DFT results

Ta_4 on Si(111) terminated with 1 ML CH$_3$, counted as one CH$_3$ per top Si atom (lowest form found, unreacted with the surface) was studied in HSE06+D3(BJ)//r2SCAN+rVV10 (remark: the same calculation in r2SCAN+rVV10 missed its lab check; rests on an intact structure that is metastable against reacting with the surface), where its mean adsorption energy per atom relative to free atoms (positive = exothermic) equals 3.99 eV and its E_2 + E_2 − E$_N$ (adsorbed clusters, N the total number of atoms) equals 6.48 eV.
Within PBEsol, a cluster of 4 Pt atoms on the clean Ti termination of TiN(111) (lowest form found, unreacted with the surface) (remark: the same calculation in r2SCAN+rVV10 missed its lab check; includes a change of the slab's own moment; a larger cell may hold a lower, longer shape; the program warned about an electronic state; the slab's magnetism may be an artefact) is found to have a mean adsorption energy per atom relative to free atoms (positive = exothermic) of 7.52 eV.
Within r2SCAN+rVV10, a 6-atom Mn cluster on bare monoclinic HfO2(-111) (lowest form found, unreacted with the surface) (remark: this method missed its lab check; the flat form isn't level) is found to have a mean adsorption energy per atom relative to free atoms (positive = exothermic) of 2.26 eV, an E_4 + E_2 − E$_N$ (adsorbed clusters, N the total number of atoms) of 1.55 eV and an E_3 + E_3 − E$_N$ (adsorbed clusters, N the total number of atoms) of 1.93 eV.
Within HSE06+D3(BJ)//r2SCAN+rVV10, adsorbed Ir cluster of size n = 2 on an isolated MoS$_2$ monolayer with a 1/16 fraction of S vacancies in its top S plane (lowest form found, unreacted with the surface) (remark: the same calculation in r2SCAN+rVV10 missed its lab check) is found to have a mean adsorption energy per atom relative to free atoms (positive = exothermic) of 4.90 eV.
Within PBEsol, 3 Sn atoms clustered on an α-cristobalite SiO$_2$(101) surface having 4.9 single surface hydroxyls (one OH per Si) per nm² (lowest form found, unreacted with the surface) (remark: the same calculation in r2SCAN+rVV10 missed its lab check; may include a change of the surface itself; the program warned about an electronic state) is found to have a mean adsorption energy per atom relative to free atoms (positive = exothermic) of 2.14 eV.
Within HSE06+D3(BJ)//r2SCAN+rVV10, a 6-atom Ru cluster on β-Si3N4(10-10) with 4.5 NH2 and 4.5 NH per nm² (lowest form found, unreacted with the surface) (remark: the same calculation in r2SCAN+rVV10 missed its lab check) is found to have a mean adsorption energy per atom relative to free atoms (positive = exothermic) of 3.38 eV and an E_4 + E_2 − E$_N$ (adsorbed clusters, N the total number of atoms) of 3.45 eV.
Within PBEsol, Sn4 cluster adsorbed on clean alpha-Al$_2$O$_3$(0001) (lowest form found, unreacted with the surface) (remark: the same calculation in r2SCAN+rVV10 missed its lab check; the program warned about an electronic state; the flat form isn't level) is found to have a mean adsorption energy per atom relative to free atoms (positive = exothermic) of 3.12 eV.
a cluster of 3 Pt atoms on the bare MgO(100) surface (lowest form found, unreacted with the surface) was studied in rev-vdW-DF2 (remark: the same calculation in r2SCAN+rVV10 missed its lab check; the program warned about an electronic state), where its mean adsorption energy per atom relative to free atoms (positive = exothermic) equals 3.60 eV.